Within HSE06, Be on Nb's site in B-Nb2O5 [C2/c] (remark: this charge state isn't settled) is found to have a nearest-neighbour Be–O distance, charge state 0 of 1.59 Å, a displacement of Be from the lattice site in charge state 0 of 0.95 Å, a nearest-neighbour Be–O distance, charge state -3 of 1.52 Å and a displacement of Be from the lattice site in charge state -3 of 0.97 Å.